Simulation summary

Rb2PtI4Br2 (I4/mmm, No. 139); r2SCAN+rVV10; Br 4p electron count per atom (filled states) 5.4; occupied Br 4p band centre relative to the VBM -2.28 eV
Y2Mn3FeGe4 (P-4m2, No. 115); DFT-r2SCAN; Ge 4s electron count per atom (filled states) 1.4; Ge 4s-band center vs. EF (occupied states) -9.48 eV; Ge 4p electron count per atom (filled states) 3.3; Ge 4p-band center vs. EF (occupied states) -3.44 eV
Al6C3N2 (R-3m); DFT-r2SCAN; Al 3p electron count per atom (filled states) 1.1; Al 3p-band center vs. EF (occupied states) -5.71 eV; C 2p electron count per atom (filled states) 4.0; C 2p-band center vs. EF (occupied states) -3.61 eV; N 2p electron count per atom (filled states) 4.5; N 2p-band center vs. EF (occupied states) -5.14 eV
Ta6Nb5Pt (Immm, No. 71); DFT-r2SCAN; Ta 5d electron count per atom (filled states) 3.9; Ta 5d-band center vs. EF (occupied states) -1.87 eV; Nb 4d electron count per atom (filled states) 4.4; Nb 4d-band center vs. EF (occupied states) -1.79 eV; Pt 5d electron count per atom (filled states) 8.7; Pt 5d-band center vs. EF (occupied states) -4.37 eV